formula  symmetry  case  theory  remark  average DOS within approximately ±0.4 eV of the Fermi level [states/eV per atom]
MgScAu intermetallic  P-62m, #189  silver-on-gold substitution (next to 3 Mg and 6 Sc), 1 out of 9  LDA  -  0.853
zirconium tin silicide Zr5Sn3Si  P63/mcm, #193  neutral tin-on-silicon antisite defect, 36 atoms per supercell  r2SCAN  -  0.543
magnesium platinum aluminum silicide Mg2Pt4AlSi3  P-4m2, #115  neutral silicon-on-magnesium antisite defect, 40 atoms per supercell  SCAN+rVV10  -  0.374
lanthanum palladium zinc germanide LaPdZnGe2  I-4m2, #119  -  optPBE-vdW  -  0.282
TiNb4TaC6  P1  neutral Nb vacancy (site 4 of 4), 36-atom cell  r2SCAN  -  0.288
alpha-Sn  Fd-3m  Se substituting for Sn, 1 in 32  HSE06  doubtful: the average over energy may be far from the value at the Fermi level itself, and can even change the other way  0.145
Y3Bi2S  P-3m1  P substituting for Bi, 1 in 8  r2SCAN  -  0.290
NiAs-type PtSn  P63/mmc  Na substituting for Sn, 1 in 16  rev-vdW-DF2  -  0.361